{"compound": "CsPb2F5", "space_group": "I4/mmm, #139", "method": "PET-MAD-S 1.6 (machine-learned potential)", "formation energy from the elements [eV per atom]": -2.66}
{"compound": "NbNi2", "space_group": "Cmcm, #63", "method": "LDA", "remark": "doubtful: it includes the strain energy of another functional's geometry", "formation energy from the elements [eV per atom]": -0.27}
{"compound": "KNaCa2I2Br4", "space_group": "Amm2", "method": "r2SCAN", "formation energy from the elements [eV per atom]": -2.12}
{"compound": "PNO2F6", "space_group": "C2/m, #12", "method": "HSE06+D3(BJ)", "formation energy from the elements [eV per atom]": -1.90}
{"compound": "GaAlNP", "space_group": "Cc, #9", "method": "TM", "formation energy from the elements [eV per atom]": -0.59}
{"compound": "ZnMg3S3Se", "space_group": "R3m", "method": "r²SCAN+D3(BJ)-ATM", "remark": "doubtful: it includes the strain energy of another functional's geometry", "formation energy from the elements [eV per atom]": -1.45}
{"compound": "NaSrSb", "space_group": "F-43m, #216", "method": "r2SCAN", "formation energy from the elements [eV per atom]": -0.98}
{"compound": "Lu3O4Br", "space_group": "P4/mmm, #123", "method": "MACE-MPA-0 (machine-learned potential)", "formation energy from the elements [eV per atom]": -3.44}
{"compound": "magnesium germanium nitride", "space_group": "R-3m, #166", "method": "PET-MAD-S 1.6 (machine-learned potential)", "formation energy from the elements [eV per atom]": -0.05}
{"compound": "TaWTi2C4", "space_group": "P3m1, #156", "method": "r2SCAN", "formation energy from the elements [eV per atom]": -0.29}
{"compound": "Ca3YAl8", "space_group": "P3m1, #156", "method": "OFR2", "remark": "doubtful: it includes the strain energy of another functional's geometry", "formation energy from the elements [eV per atom]": -0.38}
{"compound": "La3LuN2Se2F2", "space_group": "Cm, #8", "method": "PBEsol", "formation energy from the elements [eV per atom]": -2.37}
{"compound": "scandium(III) sulfide", "space_group": "C2/m, #12", "method": "MACE-MPA-0+D3(BJ) (machine-learned potential)", "formation energy from the elements [eV per atom]": -2.01, "experiment": "Sc2S3 (Fddd): formation enthalpy -1171.5 kJ/mol (298 K)"}
{"compound": "In3Ga2P5", "space_group": "I-4m2, #119", "method": "WC", "remark": "doubtful: it includes the strain energy of another functional's geometry", "formation energy from the elements [eV per atom]": -0.25}
{"compound": "TiWZn4", "space_group": "P4/mmm, #123", "method": "HSE06", "formation energy from the elements [eV per atom]": 0.04}
{"compound": "LiCuGa2Se4", "space_group": "I-42m, #121", "method": "PET-OMat-S (machine-learned potential)", "formation energy from the elements [eV per atom]": -0.68}
{"compound": "BaSrBr2I2", "space_group": "Imma", "method": "r2SCAN", "formation energy from the elements [eV per atom]": -2.38}
{"compound": "HfZrB2", "space_group": "Amm2, #38", "method": "PET-OMAD-S (machine-learned potential)", "formation energy from the elements [eV per atom]": -0.79}
{"compound": "Y6InAgZn4", "space_group": "I4/mmm, #139", "method": "r²SCAN+SOC", "formation energy from the elements [eV per atom]": -0.44}
{"compound": "SbAlF6", "space_group": "R-3, #148", "method": "PET-MAD-S 1.6+D3(BJ) (machine-learned potential)", "formation energy from the elements [eV per atom]": -3.10}
{"compound": "Mg3Hf2TiZr3Pd3", "space_group": "Cmm2, #35", "method": "r²SCAN+SOC", "formation energy from the elements [eV per atom]": -0.39}
{"compound": "Cu2ZnSnSe2S2", "space_group": "Cmm2, #35", "method": "rev-vdW-DF2", "formation energy from the elements [eV per atom]": -0.46}
{"compound": "MgZn2WAs4", "space_group": "I-42m", "method": "PBEsol", "formation energy from the elements [eV per atom]": 0.07}
{"compound": "GaB3N2As2", "space_group": "Imm2, #44", "method": "rev-vdW-DF2", "formation energy from the elements [eV per atom]": 0.17}
{"compound": "Ru2NiCu", "space_group": "R-3m, #166", "method": "PBEsol", "formation energy from the elements [eV per atom]": 0.23}
{"compound": "Cs2AgRhCl6", "space_group": "Fm-3m, #225", "method": "TM", "formation energy from the elements [eV per atom]": -1.32}
{"compound": "MoSnS3Se", "space_group": "C2/m, #12", "method": "PBEsol", "formation energy from the elements [eV per atom]": -0.45}
{"compound": "TiSi3C4", "space_group": "R3m, #160", "method": "MACE-MPA-0 (machine-learned potential)", "formation energy from the elements [eV per atom]": -0.17}
{"compound": "NbTiSiGe3", "space_group": "C2", "method": "PBEsol", "formation energy from the elements [eV per atom]": -0.51}
{"compound": "CuTaGe", "space_group": "I4/mmm, #139", "method": "PBEsol", "formation energy from the elements [eV per atom]": -0.24}
{"compound": "NbIrZn", "space_group": "Cmcm", "method": "LDA", "formation energy from the elements [eV per atom]": -0.40}
{"compound": "Be6ZnS2Se5", "space_group": "R3m, #160", "method": "PBEsol", "formation energy from the elements [eV per atom]": -0.83}